[PBEsol] K2NiF4-type dibarium stannate, (001) biaxial strain, ε = +1.6%: static dielectric constant = 22.8
[PBEsol] Mg2Zn3 in R-3m: lowest optical phonon at the zone centre (negative if imaginary) = 57.94 cm⁻¹